First-principles data

Crystal & Space group & Functional & Result \\
\hline
HfIr2Sn & P6_3/mmc & DFT-r2SCAN & electrons per atom (filled shells, Hf 5d) 2.9; band centre from the Fermi level (filled shells, Hf 5d) -2.78 eV; electrons per atom (filled shells, Ir 5d) 8.1; band centre from the Fermi level (filled shells, Ir 5d) -2.99 eV; electrons per atom (filled shells, Sn 5s) 1.3; band centre from the Fermi level (filled shells, Sn 5s) -8.60 eV \\
CrIn3Pt12 & P4/mmm & DFT-r2SCAN & electrons per atom (filled shells, Cr 3d) 4.8; band centre from the Fermi level (filled shells, Cr 3d) -2.22 eV; electrons per atom (filled shells, Pt 5d) 9.0; band centre from the Fermi level (filled shells, Pt 5d) -3.29 eV; electrons per atom (filled shells, In 5s) 1.2; band centre from the Fermi level (filled shells, In 5s) -6.48 eV \\
Cd2PaSe6Tl3 & C2/m & r²SCAN+rVV10 & electrons per atom (filled shells, Pa 5f) 1.7; band centre from the valence band top (filled shells, Pa 5f) -1.13 eV; electrons per atom (filled shells, Se 4p) 4.6; band centre from the valence band top (filled shells, Se 4p) -2.05 eV \\
AlRh2Sc & Fm-3m & DFT-r2SCAN & electrons per atom (filled shells, Sc 3d) 1.8; band centre from the Fermi level (filled shells, Sc 3d) -3.06 eV; electrons per atom (filled shells, Rh 4d) 8.4; band centre from the Fermi level (filled shells, Rh 4d) -3.08 eV; electrons per atom (filled shells, Al 3p) 2.2; band centre from the Fermi level (filled shells, Al 3p) -3.64 eV \\
Cr2OCl2 & Fddd & r²SCAN+U & electrons per atom (filled shells, Cr 3d) 4.5; band centre from the valence band top (filled shells, Cr 3d) -1.46 eV; electrons per atom (filled shells, O 2p) 5.1; band centre from the valence band top (filled shells, O 2p) -4.32 eV; electrons per atom (filled shells, Cl 3p) 5.5; band centre from the valence band top (filled shells, Cl 3p) -3.91 eV \\
CrNi12Sb3 & P4/mmm & DFT-r2SCAN & electrons per atom (filled shells, Cr 3d) 5.0; band centre from the Fermi level (filled shells, Cr 3d) -2.29 eV; electrons per atom (filled shells, Ni 3d) 8.9; band centre from the Fermi level (filled shells, Ni 3d) -2.04 eV; electrons per atom (filled shells, Sb 5s) 1.6; band centre from the Fermi level (filled shells, Sb 5s) -11.09 eV \\
Br4SbTl & C2/c & r²SCAN+rVV10 & electrons per atom (filled shells, Tl 6s) 2.0; band centre from the valence band top (filled shells, Tl 6s) -3.33 eV; electrons per atom (filled shells, Tl 6p) 0.8; electrons per atom (filled shells, Sb 5s) 1.9; band centre from the valence band top (filled shells, Sb 5s) -7.76 eV; electrons per atom (filled shells, Sb 5p) 2.2 \\
GdCu2ScO2Se2 & P4mm & DFT-r2SCAN & electrons per atom (filled shells, Sc 3d) 1.2; band centre from the valence band top (filled shells, Sc 3d) -4.62 eV; electrons per atom (filled shells, O 2p) 4.9; band centre from the valence band top (filled shells, O 2p) -4.52 eV; electrons per atom (filled shells, Se 4p) 4.9; band centre from the valence band top (filled shells, Se 4p) -3.67 eV \\
GePtS3 & C2/m & r²SCAN+rVV10 & electrons per atom (filled shells, Pt 5d) 8.7; band centre from the valence band top (filled shells, Pt 5d) -2.58 eV; electrons per atom (filled shells, Ge 4s) 1.2; band centre from the valence band top (filled shells, Ge 4s) -10.38 eV; electrons per atom (filled shells, Ge 4p) 2.2; electrons per atom (filled shells, S 3p) 4.4 \\
Ag2MnGeS4 & I-42m & DFT-r2SCAN & electrons per atom (filled shells, Ge 4p) 2.1; electrons per atom (filled shells, S 3p) 4.8; band centre from the valence band top (filled shells, S 3p) -3.22 eV \\
LaNOSr & Pmma & DFT-r2SCAN & electrons per atom (filled shells, N 2p) 4.2; band centre from the valence band top (filled shells, N 2p) -1.05 eV \\
Ag2LiS4U & P2/m & DFT-r2SCAN & electrons per atom (filled shells, Ag 4d) 9.8; band centre from the valence band top (filled shells, Ag 4d) -3.59 eV; electrons per atom (filled shells, U 6d) 2.6; electrons per atom (filled shells, U 5f) 2.9; band centre from the valence band top (filled shells, U 5f) -1.44 eV; electrons per atom (filled shells, S 3p) 4.6 \\
Ca3C3Se & P1 & DFT-r2SCAN & electrons per atom (filled shells, C 2p) 3.6; electrons per atom (filled shells, Se 4p) 5.4; band centre from the valence band top (filled shells, Se 4p) -3.08 eV \\
Hf2InZn & P4/mmm & DFT-r2SCAN & electrons per atom (filled shells, Hf 5d) 3.3; band centre from the Fermi level (filled shells, Hf 5d) -1.79 eV; electrons per atom (filled shells, Zn 3d) 9.9; band centre from the Fermi level (filled shells, Zn 3d) -7.27 eV; electrons per atom (filled shells, In 5s) 1.0; band centre from the Fermi level (filled shells, In 5s) -6.34 eV \\
C11H12NO5P & P2_1 & r²SCAN+rVV10 & electrons per atom (filled shells, O 2p) 4.6; band centre from the valence band top (filled shells, O 2p) -3.54 eV; electrons per atom (filled shells, N 2p) 3.6; band centre from the valence band top (filled shells, N 2p) -2.81 eV \\
Mg4Ga5Al2 & P2/m & DFT-r2SCAN & electrons per atom (filled shells, Ga 4s) 1.3; band centre from the Fermi level (filled shells, Ga 4s) -5.93 eV; electrons per atom (filled shells, Ga 4p) 2.5; band centre from the Fermi level (filled shells, Ga 4p) -3.41 eV; electrons per atom (filled shells, Al 3p) 2.5; band centre from the Fermi level (filled shells, Al 3p) -3.64 eV \\
AgPS4 & P-1 & r²SCAN+rVV10 & electrons per atom (filled shells, Ag 4d) 9.4; band centre from the valence band top (filled shells, Ag 4d) -4.84 eV; electrons per atom (filled shells, P 3p) 2.8; electrons per atom (filled shells, S 3p) 4.5; band centre from the valence band top (filled shells, S 3p) -2.71 eV \\
GeIrSe & P21/c & DFT-r2SCAN & electrons per atom (filled shells, Se 4p) 4.3; band centre from the valence band top (filled shells, Se 4p) -3.90 eV \\
C11H9F2N3O & P-1 & r²SCAN+rVV10 & electrons per atom (filled shells, C 2p) 2.7; band centre from the valence band top (filled shells, C 2p) -4.80 eV; electrons per atom (filled shells, H 1s) 0.7; band centre from the valence band top (filled shells, H 1s) -5.41 eV; electrons per atom (filled shells, O 2p) 4.6; band centre from the valence band top (filled shells, O 2p) -2.84 eV \\
CuLiO2Se2Tb2 & P-4m2 & DFT-r2SCAN & electrons per atom (filled shells, Se 4p) 5.0; band centre from the valence band top (filled shells, Se 4p) -3.00 eV \\
Br2ClPbTl & Cmcm & r²SCAN+rVV10 & electrons per atom (filled shells, Br 4p) 5.4; band centre from the valence band top (filled shells, Br 4p) -1.59 eV; electrons per atom (filled shells, Cl 3p) 5.5; band centre from the valence band top (filled shells, Cl 3p) -2.17 eV \\
CuPuSe3Tl & Cmcm & r²SCAN+rVV10 & electrons per atom (filled shells, Tl 6s) 1.9; band centre from the valence band top (filled shells, Tl 6s) -4.46 eV; electrons per atom (filled shells, Tl 6p) 0.9; electrons per atom (filled shells, Cu 3d) 9.7; band centre from the valence band top (filled shells, Cu 3d) -2.12 eV; electrons per atom (filled shells, Pu 6d) 2.5 \\
AlHfSi & Cmcm & DFT-r2SCAN & electrons per atom (filled shells, Hf 5d) 3.4; band centre from the Fermi level (filled shells, Hf 5d) -2.66 eV; electrons per atom (filled shells, Al 3p) 2.1; band centre from the Fermi level (filled shells, Al 3p) -3.37 eV; electrons per atom (filled shells, Si 3p) 2.7; band centre from the Fermi level (filled shells, Si 3p) -3.81 eV \\
perovskite lutetium manganite & - & r²SCAN+U & electrons per atom (filled shells, Lu 5d) 1.2; band centre from the valence band top (filled shells, Lu 5d) -4.55 eV; electrons per atom (filled shells, Lu 4f) 14; band centre from the valence band top (filled shells, Lu 4f) -3.53 eV; electrons per atom (filled shells, Mn 3d) 4.9; band centre from the valence band top (filled shells, Mn 3d) -4.30 eV \\
Pd7SnAs2Te2 & I4/mmm & DFT-r2SCAN & electrons per atom (filled shells, Te 5p) 4.1; band centre from the Fermi level (filled shells, Te 5p) -3.42 eV \\
AgCl8Hg2Rb3 & P-3m1 & r²SCAN+rVV10 & electrons per atom (filled shells, Rb 4p) 6.0; band centre from the valence band top (filled shells, Rb 4p) -9.89 eV; electrons per atom (filled shells, Ag 4d) 9.9; band centre from the valence band top (filled shells, Ag 4d) -2.03 eV; electrons per atom (filled shells, Hg 5d) 10; band centre from the valence band top (filled shells, Hg 5d) -6.09 eV \\
Pd2RhTe6 & C2/m & r²SCAN+rVV10 & electrons per atom (filled shells, Te 5p) 4.1; band centre from the Fermi level (filled shells, Te 5p) -3.78 eV \\
Al6CaH12O28S4 & R-3m & r²SCAN+rVV10 & electrons per atom (filled shells, O 2p) 5.0; band centre from the valence band top (filled shells, O 2p) -3.12 eV \\
TiIrCuZn & F-43m & DFT-r2SCAN & electrons per atom (filled shells, Zn 3d) 10; band centre from the Fermi level (filled shells, Zn 3d) -7.39 eV \\
La3Au4Si4 & Immm & DFT-r2SCAN & electrons per atom (filled shells, La 5d) 2.2; band centre from the Fermi level (filled shells, La 5d) -2.50 eV; electrons per atom (filled shells, La 4f) 0.2; band centre from the Fermi level (filled shells, La 4f) -2.04 eV; electrons per atom (filled shells, Au 5d) 9.5; band centre from the Fermi level (filled shells, Au 5d) -5.36 eV \\
CaGeRh & P4/nmm & DFT-r2SCAN & electrons per atom (filled shells, Rh 4d) 8.5; band centre from the Fermi level (filled shells, Rh 4d) -3.02 eV; electrons per atom (filled shells, Ge 4s) 1.5; band centre from the Fermi level (filled shells, Ge 4s) -9.20 eV; electrons per atom (filled shells, Ge 4p) 3.3; band centre from the Fermi level (filled shells, Ge 4p) -3.20 eV \\
ErHSe & P-6m2 & DFT-r2SCAN & electrons per atom (filled shells, Er 5d) 2.0; electrons per atom (filled shells, H 1s) 1.2; band centre from the valence band top (filled shells, H 1s) -3.52 eV; electrons per atom (filled shells, Se 4p) 4.6; band centre from the valence band top (filled shells, Se 4p) -2.71 eV \\